MoS₈TiW₂ [P3m1], biaxially strained by +0.8% in the (0001) plane by r2SCAN+rVV10 => out-of-plane strain ε_⊥ for the (0001) orientation -0.290 %